DFT results

formula  space group  case  method  result
monoclinic ordered AlP0.875Sb0.125  Cm  -  PBE  formation energy -0.54 eV per atom
monoclinic ordered Ge0.125Si0.875  C2/m  +1.5% equibiaxial strain in (010)  r2SCAN  calculated band gap 0.64 eV